When the Al-adatom defect on free-standing monolayer SnS in the puckered phase is calculated with rev-vdW-DF2 (remark: the same atoms are lower as another defect; an unsure charge correction; such values missed their lab check), the transition level above valence band (-1/-2) is 2.11 eV, the transition level below conduction band (-1/-2) is -0.60 eV and the transition level relative to the vacuum level (-1/-2) is -2.68 eV.

We ran hybrid DFT (HSE06) on an Au interstitial (Au_i) in hafnon (hafnium(IV) silicate) and found that its distance from the Au atom to its nearest neighbour, O (charge +3) is 1.95 Å, its distance from the Au atom to its nearest neighbour, O (charge +2) is 2.00 Å, its distance from the Au atom to its nearest neighbour, O (charge +1) is 2.02 Å and its distance from the Au atom to its nearest neighbour, Si (charge -1) is 2.24 Å.

We ran hybrid DFT (HSE06) on the Mg–F complex (Mg_Ti–F_O) in rutile titanium(IV) oxide (charge 0, spin 1/2, about C1 symmetry, nucleus: F with 1 Mg at 2.01 Å and 2 Ti at 2.09 to 2.11 Å, part of the defect, 2.6 Å from the atom with the most spin) (remark: this charge is never the stable one; in a test radical the isotropic part was over 25% off the all-electron value) and found that its isotropic ¹⁹F hyperfine coupling a is -9.66 MHz and its axial ¹⁹F hyperfine coupling b (A∥ = a + 2b) is -1.75 MHz.

When CH2OH adsorbed on a (111) iridium surface already carrying 1.9 ethylcyclopentadienyl ligands per square nanometer (surface cell area 1.61 nm²) is calculated with optB88-vdW//rev-vdW-DF2 (remark: the same calculation in rev-vdW-DF2 missed its lab check on clean surfaces), the formation energy (against CH4(g), H2O(g) and H2(g)) is 0.89 eV.